Calculated properties

Crystal & System & Functional & Remark & Result \\
\hline
one Kr atom on free-standing monolayer h-BN with a four-atom hole (one N and its three neighbours) whose 6 rim atoms are replaced by O & - & RPBE-D3(0) on r2SCAN+rVV10 geometries & r2SCAN+rVV10 missed its lab check on the few such cases measured & adsorption energy E$_{ads}$ in the physisorbed state (negative when bound) -0.116 eV \\
atomic C on the Si-terminated PtSi(011) surface & axes b < a < c, 1.3 C atoms/nm², most stable site & r2SCAN+rVV10 on rescaled rev-vdW-DF2 geometries & the same calculation in rev-vdW-DF2 missed its lab check on pure metals & adsorption energy E$_{ads}$ of C referenced to CH$_{4}$(g) − 2 H$_{2}$(g) (negative when exothermic) 3.50 eV \\
AlMe3 adsorbed on amorphous HfO2 with 6.7 F per nm² & coverage 0.84 × 10¹⁴ cm⁻², molecular state & r2SCAN+rVV10 & not checked against measurements; one small patch, and a learned potential made the glass; the surface is metastable, as it has a lower form & adsorption energy with respect to half a free trimethylaluminum dimer -1.18 eV \\
single NH$_{3}$ molecule on a free-standing nanoporous h-BN monolayer (one N and its three nearest neighbours removed, 6 pore-edge atoms substituted by O) & - & RPBE-D3(0) on r2SCAN+rVV10 geometries & r2SCAN+rVV10 missed its lab check on the few such cases measured & adsorption energy E$_{ads}$ in the physisorbed state (negative when bound) -0.280 eV \\
AlMe2Cl adsorbed on Si0.5Ge0.5(100), with OH on each dimer's Si and H on its Ge, on alternate sides of the row & coverage 0.82 × 10¹⁴ cm⁻², molecular state & HSE06-D3//r2SCAN+rVV10 & not checked against measurements; one random arrangement of the alloy & adsorption energy relative to half a free dimethylaluminum chloride molecule, [AlMe2Cl]2 -0.95 eV \\
AlCl3 adsorbed on a bare amorphous Al2O3 slab & non-dissociative adsorption, θ = 0.90 nm⁻² & HSE06-D3//r2SCAN+rVV10 & not checked against measurements; partly dissociated, with a bond stretched by over 18%; one small patch, and a learned potential made the glass; a bond of the surface opens & E$_{ad}$ referenced to 0.5 Al$_{2}$Cl$_{6}$ -2.90 eV \\
BH$_{3}$/Si(100)-(2×1)-Cl (one Cl bonded to each dimer atom) & coverage 0.85 × 10¹⁴ cm⁻², molecular state & RPBE-D3//r2SCAN+rVV10 & not checked against measurements; at best metastable, as a reacted form is lower in r2SCAN+rVV10 & E$_{ad}$ referenced to 0.5 B$_{2}$H$_{6}$ 0.86 eV \\
AlCl3 on an initially clean (110) surface of InAs & non-dissociative adsorption, θ = 0.64 nm⁻² & RPBE-D3//r2SCAN+rVV10 & the same calculation in r2SCAN+rVV10 missed its lab check & E$_{ad}$ referenced to 0.5 Al$_{2}$Cl$_{6}$ -1.24 eV \\
single Ar atom on a pristine freestanding hexagonal SiO$_{2}$ bilayer & - & rev-vdW-DF2 on r2SCAN+rVV10 geometries & r2SCAN+rVV10 missed its lab check on the few such cases measured & adsorption energy E$_{ads}$ in the physisorbed state (negative when bound) -0.101 eV; relative energy ΔE at the minimum within the pore (free-gas reference) 0.098 eV \\
AlMe2Cl adsorbed on hydroxylated rutile SnO2(110), with 4.7 terminal OH and 4.7 bridging OH per nm² & coverage 0.78 × 10¹⁴ cm⁻², molecular state & ωB97M-V//r2SCAN+rVV10 & not checked against measurements; depends on the slab's thickness; at best metastable, as a reacted form is lower in r2SCAN+rVV10; a bond of the surface opens & adsorption energy relative to half a free dimethylaluminum chloride molecule, [AlMe2Cl]2 -1.18 eV \\
C adatom on the mixed Al/Rh-terminated RhAl(110) surface & carbon coverage of 1.3 nm⁻², most stable position & BEEF-vdW on rescaled rev-vdW-DF2 geometries & the same calculation in rev-vdW-DF2 missed its lab check on pure metals & adsorption energy E$_{ads}$ of C referenced to CH$_{4}$(g) − 2 H$_{2}$(g) (negative when exothermic) 3.20 eV \\
one Ar atom on free-standing monolayer h-BN with a divacancy & - & HSE06-D3(BJ) on r2SCAN+rVV10 geometries & r2SCAN+rVV10 missed its lab check on the few such cases measured & adsorption energy E$_{ads}$ in the physisorbed state (negative when bound) -0.094 eV \\
AlCl3 adsorbed on fluorinated wurtzite ZnO(10-10), with 11.9 F per nm² & coverage 0.75 per nm², intact & rev-vdW-DF2//r2SCAN+rVV10 & not checked against measurements; the surface is metastable, as it has a lower form; at best metastable, as a reacted form is lower in r2SCAN+rVV10; a bond of the surface opens & E$_{ad}$ referenced to 0.5 Al$_{2}$Cl$_{6}$ -0.99 eV \\
AlMe2Cl adsorbed on β-Si3N4(0001) with 6.0 Si-H and 6.0 NH per nm² & coverage 0.67 × 10¹⁴ cm⁻², molecular state & rev-vdW-DF2//r2SCAN+rVV10 & not checked against measurements & adsorption energy relative to half a free dimethylaluminum chloride molecule, [AlMe2Cl]2 -0.38 eV \\
AlCl3 adsorbate on a free graphene layer & non-dissociative adsorption, θ = 0.77 nm⁻² & r2SCAN+rVV10 & not checked against measurements & E$_{ad}$ referenced to 0.5 Al$_{2}$Cl$_{6}$ 0.20 eV \\
S adsorbed on Ru(0001) & sulfur coverage of 1.7 nm⁻², most stable position & BEEF-vdW on rescaled rev-vdW-DF2 geometries & the same calculation in rev-vdW-DF2 missed its lab check on pure metals & adsorption energy E$_{ad}$ of sulfur with μ_S = E(H$_{2}$S) − E(H$_{2}$) (gas-phase molecules, E$_{ad}$ < 0 exothermic) -2.42 eV \\